Calculated properties

monoclinic HfO2 (P21/c), Mg(Hf)-Si(Hf) by HSE (remark: the host may rearrange around Mg_Hf–Si_Hf(+1); a lower state of Mg_Hf–Si_Hf(+1) may be missing; the host may rearrange around Mg_Hf–Si_Hf(0)) → charge-state transition level (+/0) referenced to the VBM 0.73 eV, charge-state transition level (+/0) under the CBM 4.96 eV
SrTiP2O8(100) slab (C2/c), outermost layer a half layer of Sr, subsurface O, from the bulk band edges by r²SCAN → ionization potential (IP) 4.9 eV